Computed values

Within harmonic transition-state theory on RPBE//rev-vdW-DF2, splitting of RhCl(CO)2* into RhCl(CO)* and CO* on the (111) face of rhodium with preadsorbed chlorine at 3.0 × 10¹⁴ cm⁻² (surface cell area 1.01 nm²) is found to have a log10(kf/s⁻¹) at 200 °C of 11.4, a log10(kf/s⁻¹) at 300 °C of 11.7, a log10(kf/s⁻¹) at 400 °C of 11.9, a 300 °C reverse rate constant per site at unit coverages, log10(k/s⁻¹) of 6.7 and a log10 of the reactive sticking probability at 300 °C, assuming no blocking by the layer of 0.0.

Al-doped rutile TiO2 with 2 Al replacing Ti and 1 O vacancy per 8 formula units (lowest arrangement found, (100) film clamped to the lattice of RuO2, space group Cm, the ideal rutile cell's axes, single domain at 0 K and fixed strain) was studied in DFT-LDA (remark: the same calculation in r2SCAN+rVV10 missed its lab check; functionals give different space groups; the cell is polar, so this may be a frozen ferroelectric's response; undoped rutile TiO2 comes out much too soft), where its lowest principal static dielectric constant equals 30.8, its middle principal value of the diagonalised static permittivity tensor equals 33.0 and its highest principal value of the static permittivity tensor equals 76.2.

Within r²SCAN+rVV10, the reaction Si(nBu)(OH)3 → Si(nBu)(OH)2* + OH* (Si(nBu)(OH)3 = butyltrihydroxysilane) on a-HfO2 (6.7 OH/nm²) (1.19 nm² supercell) (remark: one patch of a glass that a learned potential made; other bonds change too) is found to have a bond distance of the new Si-O bond in the final state of 1.70 Å and a bond distance of the new O-Hf bond in the final state of 2.11 Å.

Within PBEsol (partly with r²SCAN force constants) + T-matrix and Boltzmann transport, the Sn_{Ga} defect in gallium mononitride (GaN) (+1 charge state, 1 × 10²⁰ defects per cm³, excluding scattering by free carriers, isotropic average) (remark: the same calculation in r2SCAN missed its lab check on dopants that give free carriers; the defect's scattering is probably a little low) is found to have a relative reduction in κph (300 K) of 32 % and an increase in inverse thermal conductivity at 300 K of 2.1 m K/kW.

Within r²SCAN+rVV10, 1T-TiS2 monolayer, free-standing, with adjacent upper-face and lower-face S vacancies at minimum separation and one Pd atom (remark: this method missed its lab check; includes a lasting relaxation of the sheet; the empty opening is metastable) is found to have a binding energy at the global-minimum site with respect to the free atom, positive if bound of 4.05 eV, an ETS (through-sheet penetration, free atom = 0) of -3.47 eV, a relative energy of the deepest site (zero: Pd atom in its bulk) of 0.39 eV, a formation energy of the pass-through transition state, referenced to bulk Pd of 0.97 eV, an energy of the lowest-energy site referenced to the adatom on the pristine sheet of -0.36 eV and a ΔETS for passing through the sheet (ref. adatom on pristine sheet) of 0.22 eV.

Within DFT (r2SCAN), an O atom (bonded to 2 In and 1 Ga; 3.78 Å from the defect) at an O vacancy (charge 0; the missing O was bonded to 2 In and 1 Ga; nearest metals In at 1.5 Å, In at 1.8 Å, Ga at 1.9 Å, Ga at 3.5 Å and In at 3.6 Å) in indium gallium oxide (amorphous, 2 In per 1 Ga) (remark: such values missed their lab check; a learned potential made the glass) is found to have an oxygen-17 quadrupolar coupling C_Q of 5.60 MHz and a quadrupolar asymmetry parameter ηQ of 0.71.

Within HSE06 on r²SCAN+rVV10 geometries, (Gd, Ti)-codoped ZrO2 in the antipolar Pbca structure (6.25% and 3.12% cation substitution, respectively, with compensating vacancies at 1.56% of O sites) (0 GPa, Zr29Gd2TiO63 quasirandom supercell, single configuration) (remark: not checked against measurements; 4f levels left out) is found to have a highest occupied level relative to that of the polar Pca2_1 phase, aligned at the anions of -0.16 eV and a conduction band minimum relative to that of the polar Pca21 phase (aligned at the anions) of 0.33 eV.

The etch step (*O)3Si(OH) + HF(g) → (*O)3SiF + H2O(g) (HF replacing OH) on amorphous SiO2 with 1.4 free OH per nm² (at the Si that starts bonded to O at 1.62, O at 1.63, O at 1.65 and O at 1.66 Å, whose 1.62 Å bond breaks, 1.45 nm² cell) was studied in transition-state theory on HSE06-D3(BJ)//r²SCAN+rVV10 with a CCSD(T) cluster correction (remark: r2SCAN+rVV10 missed its lab check on barriers; one patch of a glass that a learned potential made; one site of one small amorphous model; the surface is metastable, as it has a lower form), where its log₁₀ of the barrier-crossing rate (s⁻¹ per free site) from the gas phase at 25 °C and 1 Torr equals -10.4, its log₁₀ of the barrier-crossing rate (s⁻¹ per free site) from the gas phase at 250 °C and 1 Torr equals -4.9, its log₁₀ of the barrier-crossing rate (s⁻¹ per free site) from the gas phase at 600 °C and 1 Torr equals -2.0, its base-10 logarithm of the first-order rate constant in s⁻¹ for reaction of the adsorbed reactant at 25 °C equals -6.7, its base-10 logarithm of the first-order rate constant in s⁻¹ for reaction of the adsorbed reactant at 250 °C equals 1.2 and its base-10 logarithm of the first-order rate constant in s⁻¹ for reaction of the adsorbed reactant at 600 °C equals 5.3.